Calculated properties

## AuTe2Br [Cmcm]
HSE results
computed least direct gap: 1.00 eV